First-principles data

- reconstructed bare m-HfO2 (001), with O swapped for 2 Cl at 2.8 nm⁻², recoil ejection of HfCl from the surface, outward-normal kick to the whole HfCl group incl. shared ligands, 5 Hf-O, 1 Hf-Cl and 1 Cl-Hf bonds to the surface, Hf 3.62 Å below the highest atom, 1.06 nm² cell, 0 K, one trajectory, 25.31 eV recoil, departing fragment = kicked atoms plus ligands that stayed on them, minus any that broke away: r2SCAN molecular dynamics retarding force on the leaving fragment at 10.66 fs 6.90 eV/Å, retarding force on the leaving fragment at 22.89 fs 6.75 eV/Å, retarding force on the leaving fragment at 36.2 fs 5.78 eV/Å, retarding force on the leaving fragment at 48.23 fs 5.21 eV/Å, retarding force on the leaving fragment at 63.84 fs 5.02 eV/Å, retarding force on the leaving fragment at 80.13 fs 0.98 eV/Å